At the r²SCAN+rVV10 level, a 4-layer stack of MoSi2N4 in AbBcBbA BcCaCcB AbBcBbA BcCaCcB stacking (sites lettered from the bottom, anions in capitals) shows a spacing between the facing atomic planes of layers 1 and 2 (from the bottom) of 2.991 Å, a spacing between the facing atomic planes of layers 2 and 3 (from the bottom) of 2.988 Å and a spacing between the facing atomic planes of layers 3 and 4 (from the bottom) of 2.991 Å. According to r²SCAN-D4//ωB97X-D3(BJ), the gas-phase reaction between MoO$_2$Br$_2$ and SiF$_2$ yielding the insertion product MoO$_2$(SiBrF$_2$)Br (remark: the same calculation in ωB97M-V missed its lab check on transition metals' reaction enthalpies; a species has a lower, rearranged form) has a reaction enthalpy at 298 K of -105.9 kJ/mol. According to transition-state theory on RPBE with r²SCAN+rVV10's prefactor, Cu/W(110) (single adatom, 1.5% biaxial compression) (remark: not checked against measurements) has a rate per path of hopping in the easiest direction (25 °C) of 5.3e+07 s⁻¹, a rate per path of hopping in the easiest direction (100 °C) of 3.8e+08 s⁻¹, a rate per path of hopping in the easiest direction (250 °C) of 3.6e+09 s⁻¹ and a rate per path of hopping in the easiest direction (400 °C) of 1.2e+10 s⁻¹. According to RPBE//r²SCAN+rVV10, the removal of one surface atom as GaCl3(g) on GaAs (110) surface, bare before adsorption, with 4.4 × 10¹⁴ Cl atoms/cm² adsorbed (cell area 1.35 nm²) (remark: not checked against measurements; a rebuilt layer, which a real surface needn't reach; an upper bound) has a removal energy (at the easiest site found, with any ligands taken from the surface) of 1.77 eV. At the rev-vdW-DF2 level, the band of the antisymmetric Mo-F stretch of F bonded to Mo (mixed with the wag of NH2 bonded to Si; motion of the slab's own bonds; 5 modes per cell) at the reacting site before the step N-MoF5* + N2H4 → N-MoF4(NHNH2)* + HF (earlier: MoF6 binds at N-H and loses F as HF; one surface proton had also moved) on β-Si3N4(0001) with 6.0 NH2 and 6.0 NH per nm² (1.5 nm² cell) (remark: not checked against measurements; less sure, as it couples to atoms that were held) shows an infrared intensity (per cell, field normal to the surface) of 51 km/mol. At the r²SCAN-D4/SMD//B3LYP-D4 with no outer waters level, the aqueous conversion of [TiO(NO3)(OH)(H2O)3] (distorted octahedral, singlet, ligand bound by 1 O) to [Ti(NO3)(OH)3(H2O)2] (octahedral, singlet, ligand bound by 1 O) (balanced by liquid water; ligand, in any protonation state: nitrate) (remark: not checked against measurements) shows a standard Gibbs energy change at 25 °C of -14.6 kJ/mol. At the RPBE//r²SCAN+rVV10 level, the etch step (*Ge)(*GeCl)(*Si)SiCl + HCl(g) → (*Ge)(*GeCl)SiCl2 + *SiH (HCl breaking the Si-Si back bond) on Si0.5Ge0.5(100)-(2×1), with one Cl on each dimer atom (1.22 nm² cell) (remark: r2SCAN+rVV10 missed its lab check on barriers; one random arrangement of the alloy) shows an activation barrier (from the adsorbed state) of 2.19 eV, a transition-state energy (relative to the separated reactants) of 2.26 eV, a reverse barrier of 1.57 eV and an overall barrier (largest rise from any state to a later one) of 2.26 eV. At the PBE0-D3(BJ)//ωB97X-D3(BJ) level, electron-attachment-induced NCO loss from gas-phase SbH$_2$(NCO) giving SbH$_2$⁻ (remark: not checked against measurements) shows a thermochemical threshold energy at 0 K of 1.85 eV.